Task: estimate the ωB97M-V/C-PCM//B3LYP-D4 result for aqueous-phase Ge-O bond scission by H$_{3}$PO$_{4}$ in the SiGe oxide model cluster Ge(OH)$_{3}$-OSi(OH)$_{3}$ (3 additional explicit water molecules, 1 M etchant, associative mechanism) (remark: this method missed its lab check).
Answer: Gibbs free energy of the reactant complex relative to the separated reactants at 25 °C -2.1 kJ/mol, ΔG‡(TS1) vs. separated reactants (Ge–O formation, 25 °C) 36.2 kJ/mol, G(first intermediate, adduct) − G(separated reactants) at 25 °C 9.2 kJ/mol, Gibbs free energy of the second transition state (H transfer) relative to the separated reactants at 25 °C 35.7 kJ/mol, G(INT2, adduct) − G(separated reactants) at 25 °C 29.3 kJ/mol and free energy at 25 °C of the third activated complex (cleavage of the Ge-O bond) with the separated reactants taken as zero 33.9 kJ/mol

Task: estimate the PBE0-D3(BJ)/SMD//B3LYP-D4 result for HBr-mediated Ge–S bond scission in the GeS$_{2}$ model cluster GeH$_{2}$(OH)-SGeH$_{3}$ in water (microsolvated by 3 additional H2O, c(preassociated etchant) = 1 mol/L, direct path without an adduct) (remark: this method missed its lab check).
Answer: Gibbs free energy of the reactant complex relative to the separated reactants at 25 °C 6.9 kJ/mol, free-energy barrier from the separated reactants for Ge–Br bond formation and Ge–S bond cleavage with hydrogen transfer at 25 °C 66.6 kJ/mol and relative Gibbs energy of the post-reaction complex (25 °C, separated reactants as zero) 39.3 kJ/mol

Q: What does LC-ωPBE-D3(BJ)/SMD//B3LYP-D4 give for the Ge(SiH$_{3}$)$_{2}$(OH)-GeH$_{3}$ + H$_{2}$O$_{2}$ reaction in water (Ge-Ge bond oxidation, SiGe cluster model) (one-step oxidation, [etchant] = 1 M, 3 extra explicit H2O) (remark: this method missed its lab check)?
A: The Gibbs free energy of the reactant complex relative to the separated reactants at 25 °C is 21.4 kJ/mol, the Gibbs energy of the transition state relative to the separated reactants (2 Ge-O bonds form, Ge-Ge breaks, O-O breaks and 2 H transfers, 25 °C) is 193.0 kJ/mol and the relative Gibbs energy of the post-reaction complex (25 °C, separated reactants as zero) is -345.3 kJ/mol.

Task: estimate the LC-ωPBE-D3(BJ)/SMD//B3LYP-D4 result for the aqueous cleavage of the Hf-O bond of Hf(OH)3-OAl(OH)2(H2O) (a cluster model of doped or mixed HfO2) by HCl (3 additional explicit water molecules, 1 M preassociated etchant, incoming ligand binds to the metal first) (remark: this method missed its lab check; includes the metal's uptake of water; the metal may hold too few waters; forms with a further bridge, which can be much lower, were left out).
Answer: Gibbs free energy of the reactant complex relative to the separated reactants at 25 °C -99.7 kJ/mol, ΔG‡(TS1) vs. separated reactants (Hf–Cl formation, 25 °C) -65.6 kJ/mol, Gibbs energy with respect to the infinitely separated reactants of the intermediate with the bond intact and a new group other than water coordinated to the metal at 25 °C -108.0 kJ/mol, G(TS2) − G(separated reactants) for the Hf–O bond-breaking step at 25 °C -47.3 kJ/mol and relative Gibbs energy of the post-reaction complex (25 °C, separated reactants as zero) -97.8 kJ/mol

Q: What does PBE0-D3(BJ)/SMD//B3LYP-D4 give for the aqueous cleavage of the Si-C bond of Si(OH)3-CH2SiH3 (a cluster model of SiC or SiCO) by HF2⁻ (6 further explicit waters, etchant at 1 mol/L, associative path) (remark: this method missed its lab check)?
A: The Gibbs free energy of the reactant complex relative to the separated reactants at 25 °C is 5.6 kJ/mol, the ΔG‡(TS1) vs. separated reactants (Si–F formation, 25 °C) is 68.2 kJ/mol, the ΔG of the adduct intermediate with respect to the separate reactants at 25 °C is 51.1 kJ/mol, the second transition-state free energy at 25 °C for silicon–carbon bond cleavage with 3 hydrogen transfers, referenced to infinitely separated reactants is 143.7 kJ/mol and the relative Gibbs energy of the post-reaction complex (25 °C, separated reactants as zero) is -76.4 kJ/mol.

Task: estimate the LC-ωPBE-D3(BJ)/SMD//B3LYP-D4 result for Si–O bond cleavage in Si(OH)$_{2}$F-OSi(OH)$_{3}$ (a cluster model of SiO$_{2}$) by OH⁻ in aqueous solution (no further explicit waters, etchant at 1 mol/L, associative path) (remark: this method missed its lab check; with so few waters the separated reactants lie too high, so the etchant seems too reactive).
Answer: Gibbs free energy of the reactant complex relative to the separated reactants at 25 °C -75.5 kJ/mol, G(TS1) − G(separated reactants) for Si–O bond formation with H transfer at 25 °C -43.2 kJ/mol, ΔG of the adduct intermediate with respect to the separate reactants at 25 °C -83.3 kJ/mol, G(TS2) − G(separated reactants) for the Si–O bond-breaking step at 25 °C -41.4 kJ/mol and relative Gibbs energy of the post-reaction complex (25 °C, separated reactants as zero) -58.5 kJ/mol

Task: estimate the PBE0-D3(BJ)/SMD//B3LYP-D4 result for water attack on cluster-modeled GeO$_{2}$ (Ge(OH)$_{2}$F-OGe(OH)$_{3}$) with Ge-O bond rupture in aqueous solution (neat H₂O, associative path, 3 added explicit H₂O) (remark: this method missed its lab check).
Answer: Gibbs free energy of the reactant complex relative to the separated reactants at 25 °C -4.9 kJ/mol, ΔG‡(TS1) vs. separated reactants (Ge–O formation, 25 °C) 13.2 kJ/mol, G(first intermediate, adduct) − G(separated reactants) at 25 °C 2.8 kJ/mol, G(INT2, adduct) − G(separated reactants) at 25 °C 5.8 kJ/mol, relative Gibbs energy of the third transition state (hydrogen transfer, 25 °C, separated reactants = 0) 4.3 kJ/mol and Gibbs energy of the third reaction intermediate (adduct) minus the summed Gibbs energies of the individual reactants at 25 °C 11.0 kJ/mol

Q: What does LC-ωPBE-D3(BJ)/SMD//B3LYP-D4 give for the aqueous cleavage of the Sc-N bond of Sc(OH)2(H2O)-NHSc(OH)2(H2O) (a cluster model of ScN) by H2O2 (keeping its O-O bond) (3 further explicit waters, etchant at 1 mol/L, a path on which the metal first binds the new group) (remark: this method missed its lab check; includes the metal's uptake of water; the metal may hold too few waters; forms with a further bridge, which can be much lower, were left out)?
A: The Gibbs free energy of the reactant complex relative to the separated reactants at 25 °C is -41.2 kJ/mol, the ΔG‡(TS1) vs. separated reactants (Sc–O formation, 25 °C) is -35.9 kJ/mol, the Gibbs free energy of the first intermediate (bond intact, new non-water ligand on the metal) relative to the separated reactants at 25 °C is -52.7 kJ/mol, the Gibbs free energy of the second transition state (H transfer) relative to the separated reactants at 25 °C is -50.7 kJ/mol, the G$_{rel}$ of intermediate 2 after coordination of a new non-water ligand to the metal and before bond cleavage (25 °C, reference: separated reactants) is -63.0 kJ/mol and the Gibbs free energy of TS3 (Sc-N bond cleavage and H transfer) relative to the separated reactants at 25 °C is -5.0 kJ/mol.

Q: What does DLPNO-CCSD(T)/CBS//B3LYP-D4 plus ωB97M-V/SMD solvation give for the aqueous-phase reaction SiH$_{3}$-SiH$_{3}$ + HF$_{2}$⁻ (Si–Si cleavage, Si cluster model) (3 additional explicit water molecules, 1 M etchant, associative mechanism) (remark: this method missed its lab check)?
A: The Gibbs free energy of the reactant complex relative to the separated reactants at 25 °C is 29.5 kJ/mol, the ΔG(separated reactants → TS1) for Si-F formation with 2 H transfers at 25 °C is 79.3 kJ/mol, the G(first intermediate, adduct) − G(separated reactants) at 25 °C is 69.3 kJ/mol, the ΔG(separated reactants → Int2) at 25 °C, with the bond cleaved and a new substituent on the central atom is 99.9 kJ/mol, the free energy of the third intermediate, with the bond cleaved and a new group attached to the centre, with respect to the isolated reactants at 25 °C is 102.7 kJ/mol and the relative Gibbs energy of the post-reaction complex (25 °C, separated reactants as zero) is -74.8 kJ/mol.

Q: What does ωB97M-V/C-PCM//B3LYP-D4 give for the hydrolytic cleavage of Si–H by liquid water in the Si(GeH$_{3}$)$_{3}$–H cluster representing SiGe (neat H₂O, associative path, 3 added explicit H₂O) (remark: this method missed its lab check)?
A: The Gibbs free energy of the reactant complex relative to the separated reactants at 25 °C is 36.5 kJ/mol, the ΔG of the adduct intermediate with respect to the separate reactants at 25 °C is 124.1 kJ/mol, the free-energy change at 25 °C on going from the separated reactants to the second transition state (in which Si–H breaks and 2 H transfers occur) is 151.4 kJ/mol and the relative Gibbs energy of the post-reaction complex (25 °C, separated reactants as zero) is -21.5 kJ/mol.

Task: estimate the PBE0-D3(BJ)/SMD//B3LYP-D4 result for Si-Si bond cleavage by aqueous HF$_{2}$⁻ at SiH$_{2}$-SiH$_{2}$ in the SiH$_{2}$(SiH$_{2}$)$_{3}$ ring cluster model of amorphous silicon (3 additional explicit water molecules, 1 M etchant, associative mechanism) (remark: this method missed its lab check).
Answer: Gibbs free energy of the reactant complex relative to the separated reactants at 25 °C 28.9 kJ/mol, ΔG‡(TS1) vs. separated reactants (Si–F formation, 25 °C) 58.6 kJ/mol, G(first intermediate, adduct) − G(separated reactants) at 25 °C 49.7 kJ/mol, Gibbs free energy of TS2 (Si–Si bond cleavage) relative to the separated reactants at 25 °C 61.1 kJ/mol, ΔG(separated reactants → Int2) at 25 °C, with the bond cleaved and a new substituent on the central atom 46.3 kJ/mol and relative Gibbs energy of the post-reaction complex (25 °C, separated reactants as zero) -86.2 kJ/mol

Q: What does r2SCAN-D4/SMD//B3LYP-D4 give for the aqueous cleavage of the Si-H bond of Si(OH)3-H by OH⁻ (3 further explicit waters, etchant at 1 mol/L, associative path) (remark: this method missed its lab check)?
A: The Gibbs free energy of the reactant complex relative to the separated reactants at 25 °C is -14.6 kJ/mol, the ΔG‡(TS1) vs. separated reactants (Si–O formation, 25 °C) is 31.6 kJ/mol, the G(first intermediate, adduct) − G(separated reactants) at 25 °C is 10.8 kJ/mol, the G(TS2) − G(separated reactants) for the Si–H bond-breaking step at 25 °C is 36.3 kJ/mol, the ΔG(separated reactants → Int2) at 25 °C, with the bond cleaved and a new substituent on the central atom is -10.3 kJ/mol and the relative Gibbs energy of the third transition state (hydrogen transfer, 25 °C, separated reactants = 0) is -10.7 kJ/mol.

Q: What does r2SCAN-D4/SMD//B3LYP-D4 give for the aqueous cleavage of the Ge-Ge bond of Ge(GeH3)(OH)2-GeH3 (a cluster model of germanium) by HF with HCl (extra explicit H2O: 3, etchant: 1 mol/L, preassociated, mechanism: associative) (remark: this method missed its lab check)?
A: The Gibbs free energy of the reactant complex relative to the separated reactants at 25 °C is 3.5 kJ/mol, the ΔG(separated reactants → TS1) for Ge-F formation with 3 H transfers at 25 °C is 22.3 kJ/mol, the G(first intermediate, adduct) − G(separated reactants) at 25 °C is 8.6 kJ/mol, the relative Gibbs energy of TS2 at 25 °C (Ge-Ge bond cleavage and 2 H transfers, separated reactants = 0) is 134.2 kJ/mol, the ΔG(separated reactants → Int2) at 25 °C, with the bond cleaved and a new substituent on the central atom is 117.7 kJ/mol and the TS3 Gibbs energy vs. free reactants (2 H transfers, 25 °C) is 118.6 kJ/mol.

Q: What does LC-ωPBE-D3(BJ)/SMD//B3LYP-D4 give for HBr-mediated Mo–O bond scission in the MoO$_{3}$ model cluster MoO$_{2}$(OH)-OMoO$_{2}$OH in water (3 additional explicit water molecules, 1 M preassociated etchant, incoming ligand binds to the metal first) (remark: this method missed its lab check; includes the metal's uptake of water; the metal may hold too few waters; forms with a further bridge, which can be much lower, were left out)?
A: The Gibbs free energy of the reactant complex relative to the separated reactants at 25 °C is 3.7 kJ/mol, the ΔG‡(TS1) vs. separated reactants (Mo–Br formation, 25 °C) is 24.2 kJ/mol, the Gibbs energy with respect to the infinitely separated reactants of the intermediate with the bond intact and a new group other than water coordinated to the metal at 25 °C is 19.6 kJ/mol and the relative Gibbs energy of the post-reaction complex (25 °C, separated reactants as zero) is 34.2 kJ/mol.

Task: estimate the LC-ωPBE-D3(BJ)/SMD//B3LYP-D4 result for Ge-Ge bond cleavage in Ge(GeH$_{3}$)$_{2}$(OH)-GeH$_{3}$ (a cluster model of germanium) by OH⁻ in aqueous solution (3 additional explicit water molecules, 1 M etchant, associative mechanism) (remark: this method missed its lab check).
Answer: Gibbs free energy of the reactant complex relative to the separated reactants at 25 °C 14.4 kJ/mol, G(TS1) − G(separated reactants) for Ge–O bond formation with H transfer at 25 °C 37.0 kJ/mol, G(first intermediate, adduct) − G(separated reactants) at 25 °C 36.1 kJ/mol, Gibbs free energy of TS2 (Ge–Ge bond cleavage) relative to the separated reactants at 25 °C 80.4 kJ/mol, ΔG(separated reactants → Int2) at 25 °C, with the bond cleaved and a new substituent on the central atom 71.1 kJ/mol and relative Gibbs energy of the third transition state (hydrogen transfer, 25 °C, separated reactants = 0) 94.0 kJ/mol

Task: estimate the PBE0-D3(BJ)/SMD//B3LYP-D4 result for the aqueous cleavage of the Si-N bond of Si(OSiH3)(NH2)2-NHSiH3 (a cluster model of silicon oxynitride) by H3PO4 (3 further explicit waters, etchant at 1 mol/L, associative path) (remark: this method missed its lab check).
Answer: Gibbs free energy of the reactant complex relative to the separated reactants at 25 °C -6.2 kJ/mol, ΔG‡(TS1) vs. separated reactants (Si–O formation, 25 °C) 6.3 kJ/mol, G(first intermediate, adduct) − G(separated reactants) at 25 °C -29.4 kJ/mol, Gibbs free energy of the second transition state (H transfer) relative to the separated reactants at 25 °C -32.3 kJ/mol, G(INT2, adduct) − G(separated reactants) at 25 °C -57.2 kJ/mol and TS3 free energy referenced to the free reactants (Si-O bond making, 25 °C) -33.8 kJ/mol

Q: What does DLPNO-CCSD(T)/CBS//B3LYP-D4 plus ωB97M-V/SMD solvation give for water attack on cluster-modeled GaP (Ga(OH)$_{2}$(H$_{2}$O)-PH$_{2}$) with Ga-P bond rupture in aqueous solution (1 further explicit water, in pure water, hydrolysis) (remark: this method missed its lab check; includes the metal's uptake of water; the metal may hold too few waters)?
A: The Gibbs free energy of the reactant complex relative to the separated reactants at 25 °C is 6.7 kJ/mol, the Gibbs energy of the first transition state relative to the separated reactants (3 H transfers, 25 °C) is 81.2 kJ/mol, the free-energy change at 25 °C from the separated reactants to the intermediate with the bond unbroken and no new group besides water on the metal is 21.5 kJ/mol, the Gibbs energy of the second transition state relative to the separated reactants (Ga-O forms and Ga-P breaks, 25 °C) is 62.2 kJ/mol and the relative Gibbs energy of the post-reaction complex (25 °C, separated reactants as zero) is 7.8 kJ/mol.

Task: estimate the PBE0-D3(BJ)/SMD//B3LYP-D4 result for the aqueous cleavage of the Si-As bond of Si(OH)3-AsH2 (a cluster model of arsenic-doped silicon) by water (3 further explicit waters, in pure water, associative path) (remark: this method missed its lab check).
Answer: Gibbs free energy of the reactant complex relative to the separated reactants at 25 °C 5.8 kJ/mol, G(first intermediate, adduct) − G(separated reactants) at 25 °C 60.3 kJ/mol, G(TS2) − G(separated reactants) for the Si–As bond-breaking step at 25 °C 73.9 kJ/mol, ΔG(separated reactants → Int2) at 25 °C, with the bond cleaved and a new substituent on the central atom 58.1 kJ/mol and relative Gibbs energy of the post-reaction complex (25 °C, separated reactants as zero) -58.8 kJ/mol

Q: What does ωB97M-V/SMD//B3LYP-D4 give for the aqueous cleavage of the Si-O bond of SiH2(OH)-OSiH3 (a cluster model of hydrogen silsesquioxane) by water (helped by H3PO4) (3 additional explicit water molecules, 1 M etchant, associative mechanism) (remark: this method missed its lab check)?
A: The Gibbs free energy of the reactant complex relative to the separated reactants at 25 °C is 30.4 kJ/mol, the ΔG‡(TS1) vs. separated reactants (Si–O formation, 25 °C) is 50.4 kJ/mol, the ΔG of the adduct intermediate with respect to the separate reactants at 25 °C is 50.2 kJ/mol, the free energy of the second transition state (Si–O bond breaking and 4 hydrogen transfers) with respect to the isolated reactants at 25 °C is 78.8 kJ/mol and the relative Gibbs energy of the post-reaction complex (25 °C, separated reactants as zero) is 46.1 kJ/mol.

Q: What does ωB97M-V/SMD//B3LYP-D4 give for the aqueous cleavage of the Sn-O bond of Sn(OH)3-OSn(OH)3 (a cluster model of SnO2) by H2SO4 (3 further explicit waters, etchant at 1 mol/L, its parts already together, a path on which the metal first binds the new group) (remark: this method missed its lab check; includes the metal's uptake of water; the metal may hold too few waters; forms with a further bridge, which can be much lower, were left out)?
A: The Gibbs free energy of the reactant complex relative to the separated reactants at 25 °C is -102.5 kJ/mol, the ΔG‡(TS1) vs. separated reactants (Sn–O formation, 25 °C) is -84.0 kJ/mol, the Gibbs free energy of the first intermediate (bond intact, new non-water ligand on the metal) relative to the separated reactants at 25 °C is -142.0 kJ/mol, the G$_{rel}$ of intermediate 2 after coordination of a new non-water ligand to the metal and before bond cleavage (25 °C, reference: separated reactants) is -91.0 kJ/mol, the free energy at 25 °C of the third activated complex (cleavage of the Sn-O bond) with the separated reactants taken as zero is -88.1 kJ/mol and the relative Gibbs energy of the post-reaction complex (25 °C, separated reactants as zero) is -93.4 kJ/mol.

Q: What does LC-ωPBE-D3(BJ)/SMD//B3LYP-D4 give for the oxidation of the Si–Si bond in the silicon cluster model Si(SiH$_{3}$)F$_{2}$-SiH$_{3}$ by ClO⁻ in aqueous solution (3 additional explicit water molecules, 1 M etchant, stepwise oxidation) (remark: this method missed its lab check)?
A: The Gibbs free energy of the reactant complex relative to the separated reactants at 25 °C is 36.2 kJ/mol, the ΔG of the adduct intermediate with respect to the separate reactants at 25 °C is -6.3 kJ/mol, the Gibbs energy of the second transition state relative to the separated reactants (Si-O forms, Si-Si breaks and O-Cl breaks, 25 °C) is 33.5 kJ/mol and the relative Gibbs energy of the post-reaction complex (25 °C, separated reactants as zero) is -496.6 kJ/mol.

Task: estimate the LC-ωPBE-D3(BJ)/SMD//B3LYP-D4 result for the reaction of H$_{3}$O⁺(aq) with the SiO$_{2}$ model cluster Si(OH)$_{3}$-OSi(OH)$_{3}$ that hydrolyzes the Si–O bond (4 additional explicit water molecules, 1 M etchant, associative mechanism) (remark: this method missed its lab check; probably too high, as the hydronium must stay beside the bond).
Answer: Gibbs free energy of the reactant complex relative to the separated reactants at 25 °C 12.6 kJ/mol, ΔG‡(TS1) vs. separated reactants (Si–O formation, 25 °C) 70.2 kJ/mol, G(first intermediate, adduct) − G(separated reactants) at 25 °C 62.0 kJ/mol, G(INT2, adduct) − G(separated reactants) at 25 °C 73.2 kJ/mol, Gibbs energy of the third reaction intermediate (adduct) minus the summed Gibbs energies of the individual reactants at 25 °C 82.8 kJ/mol and ΔG(TS4) vs. separated reactants (Si–O cleavage, 25 °C) 85.5 kJ/mol

Task: estimate the LC-ωPBE-D3(BJ)/SMD//B3LYP-D4 result for H$_{3}$PO$_{4}$-mediated Si–N bond cleavage in the Si(NH$_{2}$)F$_{2}$-N(SiH$_{3}$)$_{2}$ cluster model of SiN_x in water (3 additional explicit water molecules, 1 M etchant, associative mechanism) (remark: this method missed its lab check).
Answer: Gibbs free energy of the reactant complex relative to the separated reactants at 25 °C 31.2 kJ/mol, G(TS1) − G(separated reactants) for Si–O bond formation with H transfer at 25 °C 35.5 kJ/mol, G(first intermediate, adduct) − G(separated reactants) at 25 °C 24.0 kJ/mol, G(INT2, adduct) − G(separated reactants) at 25 °C -19.9 kJ/mol, TS3 free energy referenced to the free reactants (Si-O bond making, 25 °C) -15.7 kJ/mol and Gibbs energy of the third reaction intermediate (adduct) minus the summed Gibbs energies of the individual reactants at 25 °C -29.1 kJ/mol

Q: What does r2SCAN-D4/SMD//B3LYP-D4 give for the aqueous reaction NbO(OH)2-NHNbO(OH)2 + F⁻ (Nb–N cleavage, cluster model of an oxidized Nb nitride surface) (3 additional explicit waters, etchant concentration 1 mol/L, via initial coordination of the entering group to the metal) (remark: this method missed its lab check; includes the metal's uptake of water; the metal may hold too few waters; forms with a further bridge, which can be much lower, were left out)?
A: The Gibbs free energy of the reactant complex relative to the separated reactants at 25 °C is -59.5 kJ/mol, the ΔG‡(TS1) vs. separated reactants (Nb–F formation, 25 °C) is -52.4 kJ/mol, the Gibbs energy with respect to the infinitely separated reactants of the intermediate with the bond intact and a new group other than water coordinated to the metal at 25 °C is -100.4 kJ/mol and the relative Gibbs energy of the post-reaction complex (25 °C, separated reactants as zero) is -137.2 kJ/mol.

Q: What does LC-ωPBE-D3(BJ)/SMD//B3LYP-D4 give for HF-mediated Si–O bond scission in the SiO$_{2}$ model cluster Si(OSiH$_{3}$)$_{2}$F-OSiH$_{3}$ in water (3 additional explicit water molecules, 1 M etchant, associative mechanism) (remark: this method missed its lab check)?
A: The Gibbs free energy of the reactant complex relative to the separated reactants at 25 °C is 30.9 kJ/mol, the G(TS1) − G(separated reactants) for Si–F bond formation with H transfer at 25 °C is 39.6 kJ/mol, the ΔG of the adduct intermediate with respect to the separate reactants at 25 °C is 33.7 kJ/mol, the Gibbs free energy of TS2 (Si–O bond cleavage with H transfer) relative to the separated reactants at 25 °C is 48.9 kJ/mol and the relative Gibbs energy of the post-reaction complex (25 °C, separated reactants as zero) is 30.8 kJ/mol.

Task: estimate the LC-ωPBE-D3(BJ)/SMD//B3LYP-D4 result for Si–O bond cleavage in Si(OSiH$_{3}$)$_{2}$Cl-OSiH$_{3}$ (a cluster model of SiO$_{2}$) by HF$_{2}$⁻ in aqueous solution (3 additional explicit water molecules, 1 M etchant, associative mechanism) (remark: this method missed its lab check).
Answer: Gibbs free energy of the reactant complex relative to the separated reactants at 25 °C 37.4 kJ/mol, ΔG‡(TS1) vs. separated reactants (Si–F formation, 25 °C) 48.7 kJ/mol, G(first intermediate, adduct) − G(separated reactants) at 25 °C 29.3 kJ/mol, G(INT2, adduct) − G(separated reactants) at 25 °C 40.1 kJ/mol, free energy at 25 °C of the third activated complex (cleavage of the Si-O bond) with the separated reactants taken as zero 53.5 kJ/mol and relative Gibbs energy of the post-reaction complex (25 °C, separated reactants as zero) 6.8 kJ/mol

Task: estimate the DLPNO-CCSD(T)/CBS//B3LYP-D4 plus ωB97M-V/SMD solvation result for the aqueous cleavage of the Si-O bond of SiH2(OH)-OSiH3 (a cluster model of hydrogen silsesquioxane) by HF with H3O⁺ (3 further explicit waters, etchant at 1 mol/L, its parts already together, associative path) (remark: this method missed its lab check).
Answer: Gibbs free energy of the reactant complex relative to the separated reactants at 25 °C 32.3 kJ/mol, ΔG(separated reactants → TS1) for Si-F formation with 3 H transfers at 25 °C 66.8 kJ/mol, G(first intermediate, adduct) − G(separated reactants) at 25 °C 18.0 kJ/mol, G(INT2, adduct) − G(separated reactants) at 25 °C 52.3 kJ/mol, Gibbs energy of the third reaction intermediate (adduct) minus the summed Gibbs energies of the individual reactants at 25 °C 26.5 kJ/mol and relative Gibbs energy of the post-reaction complex (25 °C, separated reactants as zero) 12.3 kJ/mol

Task: estimate the ωB97M-V/SMD//B3LYP-D4 result for the aqueous cleavage of the Si-N bond of Si(NH2)3-NH2 (a cluster model of silicon nitride) by water (helped by NH4⁺) (3 additional explicit water molecules, 1 M etchant, associative mechanism) (remark: this method missed its lab check).
Answer: Gibbs free energy of the reactant complex relative to the separated reactants at 25 °C 7.4 kJ/mol, G(TS1) − G(separated reactants) for Si–O bond formation with H transfer at 25 °C 41.3 kJ/mol, ΔG of the adduct intermediate with respect to the separate reactants at 25 °C -6.3 kJ/mol, G(TS2) − G(separated reactants) for the Si–N bond-breaking step at 25 °C -2.0 kJ/mol and relative Gibbs energy of the post-reaction complex (25 °C, separated reactants as zero) -91.3 kJ/mol

Task: estimate the PBE0-D3(BJ)/SMD//B3LYP-D4 result for the aqueous cleavage of the Si-Si bond of SiF-Si across the dimer of a nine-atom cage cut from Si(100) and capped with H (a cluster model of silicon) by F⁻ (3 additional explicit water molecules, 1 M etchant, associative mechanism) (remark: this method missed its lab check).
Answer: Gibbs free energy of the reactant complex relative to the separated reactants at 25 °C 34.2 kJ/mol, G(first intermediate, adduct) − G(separated reactants) at 25 °C 25.1 kJ/mol, ΔG(separated reactants → Int2) at 25 °C, with the bond cleaved and a new substituent on the central atom 42.1 kJ/mol, free energy of the third intermediate, with the bond cleaved and a new group attached to the centre, with respect to the isolated reactants at 25 °C 39.9 kJ/mol, TS4 Gibbs energy ΔG referenced to the separate reactants at 25 °C (transfer of hydrogen) 51.6 kJ/mol and relative Gibbs energy of the post-reaction complex (25 °C, separated reactants as zero) -61.0 kJ/mol

Q: What does LC-ωPBE-D3(BJ)/SMD//B3LYP-D4 give for Si–Si scission by HF(aq) at SiH$_{2}$-Si in a Si(100) cluster model (edge site, H-terminated Si10 cage) (3 extra explicit H2O, [etchant] = 1 M, direct route, no adduct) (remark: this method missed its lab check)?
A: The Gibbs free energy of the reactant complex relative to the separated reactants at 25 °C is 25.1 kJ/mol, the relative free energy of the TS (Si-F formation, Si-Si cleavage and 3 H transfers, separated reactants = 0, 25 °C) is 121.1 kJ/mol and the relative Gibbs energy of the post-reaction complex (25 °C, separated reactants as zero) is -9.6 kJ/mol.

Task: estimate the LC-ωPBE-D3(BJ)/SMD//B3LYP-D4 result for the Si-O bond-breaking step in wet etching of low-k SiCOH (modeled by the Si(OSiH$_{3}$)$_{2}$(CH$_{3}$)-OSiH$_{3}$ cluster) by aqueous OH⁻ (3 additional explicit water molecules, 1 M etchant, associative mechanism) (remark: this method missed its lab check).
Answer: Gibbs free energy of the reactant complex relative to the separated reactants at 25 °C 46.9 kJ/mol, ΔG‡(TS1) vs. separated reactants (Si–O formation, 25 °C) 65.9 kJ/mol, ΔG of the adduct intermediate with respect to the separate reactants at 25 °C 32.5 kJ/mol, G(TS2) − G(separated reactants) for the Si–O bond-breaking step at 25 °C 48.8 kJ/mol and relative Gibbs energy of the post-reaction complex (25 °C, separated reactants as zero) -0.2 kJ/mol

Task: estimate the LC-ωPBE-D3(BJ)/SMD//B3LYP-D4 result for H$_{2}$SO$_{4}$-mediated Si–O bond scission in the SiO$_{2}$ model cluster Si(OH)$_{3}$-OSi(OH)$_{3}$ in water (extra explicit H2O: 3, etchant: 1 mol/L, preassociated, mechanism: associative) (remark: this method missed its lab check).
Answer: Gibbs free energy of the reactant complex relative to the separated reactants at 25 °C 10.8 kJ/mol, G(TS1) − G(separated reactants) for Si–O bond formation with H transfer at 25 °C 60.9 kJ/mol, G(first intermediate, adduct) − G(separated reactants) at 25 °C 54.6 kJ/mol, Gibbs free energy of the second transition state (H transfer) relative to the separated reactants at 25 °C 62.5 kJ/mol, G(INT2, adduct) − G(separated reactants) at 25 °C 58.1 kJ/mol and relative Gibbs energy of the post-reaction complex (25 °C, separated reactants as zero) 32.0 kJ/mol